First-principles data

Q: What does revTPSS give for Mo2Cr5 in I4/mmm?
A: The density of states within about 0.2 eV of the Fermi level is 0.753 states/eV per atom.

Q: What does PBEsol+DMFT give for CuCo2 in I4/mcm?
A: The computed band gap is 0.00 eV.

Task: estimate the r2SCAN result for cadmium diarsenide in I4122 (-1.6% biaxial strain in the (100) plane).
Answer: volume 25.2 Å³ per atom

Task: estimate the r²SCAN+rVV10 result for TaSn2S3Se3 in P3m1 (remark: doubtful: it includes the strain energy of another functional's geometry).
Answer: formation energy -0.66 eV per atom

Q: What does r2SCAN give for Gd3Pb7 in Cmmm?
A: The net magnetic moment is 2.15 μB per atom.

Task: estimate the PBEsol result for GaAgKBO4 in I-4.
Answer: computed band gap 1.55 eV

Task: estimate the r²SCAN+D3(BJ) result for C14H24Pb2 in C2/m.
Answer: volume 10.8 Å³ per atom

Task: estimate the r2SCAN result for AlNiLa in P-62m (+2.4% biaxial strain in the (0001) plane, other dimensions held).
Answer: density of states within about 0.2 eV of the Fermi level 0.740 states/eV per atom, energy relative to the unstrained cell 10.14 meV/atom and mean in-plane stress, positive in tension 3.260 GPa

Task: estimate the PBEsol+D3 result for Al3Cu2 in P-3m1 (+1.6% biaxial strain in the (10-10) plane).
Answer: computed band gap 0.00 eV

Task: estimate the r²SCAN+D4 result for C7H3F2Sb in P21/m.
Answer: formation energy -0.16 eV per atom

Q: What does r²SCAN+rVV10 give for GaMn2Re in Fm-3m?
A: The mean Fermi velocity is 2.734 10⁵ m/s.

Q: What does DD-r²SCANH give for ZnPb2F6 in I4/mmm (on the lattice of Ba2ZnF6)?
A: The computed smallest direct gap is 7.421 eV and the median energy of the optical transitions is 11.64 eV.

Task: estimate the rev-vdW-DF2 result for Ga6Al2Se5S3 in P3m1.
Answer: hole mass (harmonic mean over directions) 0.388 m_e

Q: What does HSE06+D3 give for phenanthrene (C14H10)?
A: The shortest distance from H to its first shell of neighbours is 1.080 Å and the longest distance from H to its first shell of neighbours is 1.085 Å.

Task: estimate the PBEsol result for Ga2B2As3Sb in P3m1.
Answer: elastic constant C33 189.2 GPa, elastic constant C44 36.07 GPa, Poisson's ratio (Hill average) 0.301, Vickers hardness (empirical estimate) 5.566 GPa, longitudinal speed of sound in a polycrystal 4.835 km/s and transverse speed of sound in a polycrystal 2.578 km/s

Q: What does r²SCAN+D3(BJ) give for C6H6N4O2 in P-1 (at 4 GPa) (remark: doubtful: the cell isn't fully relaxed)?
A: The mean electron effective mass is 2.15 electron masses.

Task: estimate the HSE06 result for Cd3BeMg2Te6 in P3m1 (-1.5% biaxial strain in the (0001) plane).
Answer: mean electron effective mass 0.15 electron masses

Q: What does vdW-DF-cx give for BiAlTe in Pnma (remark: doubtful)?
A: The mean electron effective mass is 0.14 electron masses.

Q: What does BLYP give for PtIrSr2Si2 in P-4m2?
A: The bulk modulus is 33 GPa.

Q: What does TASK give for LiLu2RuO6 in C2/m (on the lattice of LiLa2RuO6)?
A: The net magnetic moment is 0.30 μB per atom.

Q: What does PBEsol give for Cd3BeS2Te2 in R3m?
A: The volume is 26.2 Å³ per atom.

Q: What does MACE-MPA-0 (machine-learned potential) give for C12H16Cl2CuN4O2 in P-1 (remark: doubtful: it includes the strain energy of another functional's geometry)?
A: The formation energy is -0.27 eV per atom.

Task: estimate the PET-OMat-S (machine-learned potential) result for Al2Au2S3Te in C2.
Answer: formation energy -0.53 eV per atom

Task: estimate the LDA result for U2TlSe6 in Immm (+3.6% biaxial strain in the (001) plane).
Answer: density of states within about 0.2 eV of the Fermi level 1.831 states/eV per atom, spin polarisation near the Fermi level 92.70 % and largest spin moment on one atom 1.704 μB